Calculated properties

formula & case & method & remark & result \\
\hline
vacant O site near the boundary between non-crystalline Al2O3 and non-crystalline InGaZnO4 & 2.5 Å into the a-InGaZnO4 from interface 2 & HISS & one site in one model; a metastable level in HSE06; a nearby site is lower; a lower state of another sort isn't counted; the same calculation in HSE06 missed its lab check & +1/0 CTL referenced to the VBM of amorphous InGaZnO4 1.56 eV \\
C on the O site near the a-SiO2/a-InGaZnO4 heterointerface (interface model 2) & 6.6 Å into the a-InGaZnO4 from interface 1 & TASK & one site in one model; one charge is only metastable; includes a wider rearrangement of the stack; an unsure charge correction; the same calculation in HSE06 missed its lab check & +4/+3 CTL referenced to the VBM of amorphous InGaZnO4 3.61 eV \\
vacant O site near the boundary between non-crystalline HfO2 and non-crystalline InGaZnO4 & distance to interface 1 = 2.7 Å, in a-InGaZnO4, nearest neighbors 1 × Ga, 1 × In, 1 × Zn & DFT (r2SCAN) & one site in one model; one charge is only metastable; the glass itself may hold the carrier; a lower structure may be missing; the same calculation in HSE06 missed its lab check & +2/+1 CTL referenced to the VBM of amorphous InGaZnO4 2.06 eV; +2/0 CTL referenced to the VBM of amorphous InGaZnO4 1.83 eV \\